Calculated properties

r2SCAN meta-GGA predicts that B trapped at a vacancy of Ni in Ni2Si (Pnma) (the lowest of the inequivalent Ni sites, B next to 8 Ni, one Si atom moved from its own site to a site of Ni) has a B Bader charge of -0.15 e and a B Bader volume of 7.8 Å^3.

r2SCAN meta-GGA predicts that B at the Si position paired with Cl at the C position in 4H-SiC (4H polytype, charge +2, on the Si site with 4 C at 1.88 to 1.89 Å and the C site with 4 Si at 1.88 to 1.90 Å, atom: B with 3 C at 1.64 to 1.65 Å, part of the defect) has a ground-state Bader charge of B of 1.80 e.

r2SCAN meta-GGA gives an added B atom in a-W$_{36}$Si$_{14}$N$_{50}$ (relaxed from the largest voids, mean over sites) (remark: a learned potential made the glass) an electrons lost by B at the lowest-barrier hop's transition state (Bader analysis) of 1.03 e, a Bader volume of B at the saddle point of the lowest-barrier hop of 5.6 Å^3, a magnetic moment on B at the transition state for the lowest-energy-barrier hop of 0 Bohr magnetons and a closest-atom distance from B at the transition state of the lowest-barrier diffusion hop of 1.53 Å.

r2SCAN meta-GGA predicts that an extra B atom in amorphous WN (in one cell, at the highest saddle of the easiest endless path, with nearby atoms N 1.48, N 1.50, W 2.14, W 2.31, W 2.60 Å away) (remark: a learned potential made the glass) has a q$_{Bader}$(B) of 1.43 e, an approx. partial volume V_B of 5.9 Å^3 and a greatest distance moved by a host atom (one of the nitrogen atoms) of 0.29 Å.

r2SCAN meta-GGA gives Al at the B position paired with antisite B on the N sublattice in h-BN (P6$_3$/mmc) (at the measured lattice, charge -2, atom: B with 3 B at 1.60 to 1.79 Å and 1 Al at 1.88 Å, part of the defect) a ground-state Bader charge of B of -0.23 e and a defect-induced change in the Bader charge on boron of -2.45 e.

r2SCAN meta-GGA predicts that an excess boron atom in a-Ti$_{42}$Si$_8$N$_{50}$ (in one cell, at the highest saddle of the easiest endless path, with nearby atoms N 1.39, Si 1.90, Si 2.14, Ti 2.15 Å away) (remark: a learned potential made the glass) has a q$_{Bader}$(B) of -0.02 e, an approx. partial volume V_B of 3.3 Å^3 and a greatest distance moved by a host atom (one of the titanium atoms) of 0.38 Å.

r2SCAN meta-GGA gives a B interstitial defect in hexagonal palladium silicide Pd$_2$Si (P$\bar{6}$2m) (another low site, B next to 6 Pd and 2 Si, host Si displaced off the lattice sites, 1.06 Å from the nearest ideal Si site) a B Bader charge of 0.04 e and a B Bader volume of 7.9 Å^3.

r2SCAN on r2SCAN+rVV10 geometries gives a B atom (in B2H6; bonded to 4 H, and to Hf of the surface) of reacted B2H6 (rearranged) on fluorinated m-HfO$_2$(001) with 7.6 bridging F/nm² (coverage 0.95 per nm²) (remark: one of several forms of this termination; the surface is metastable, as it has a lower form; other products may be lower) a ground-state Bader charge of B of 1.75 e, a Bader charge on B in the core-hole state, including the charge of the hole of -0.05 e and a Bader electrons gained by the adsorbate upon core-hole creation (overestimates the charge transfer) of 0.19.

r2SCAN on r2SCAN+rVV10 geometries gives a B atom (in B2H5; bonded to 3 H and B, and to Al of the surface) of the adsorbed product of the step B2H6 → H* + B2H5* (B2H6 dissociates at its B-H bond) on clean Al(111) surface (coverage 0.91 per nm²) (remark: the product may have lower forms) a ground-state Bader charge of B of 0.72 e, a Bader charge on B in the core-hole state, including the charge of the hole of -0.60 e and a Bader electrons gained by the adsorbate upon core-hole creation (overestimates the charge transfer) of 0.79.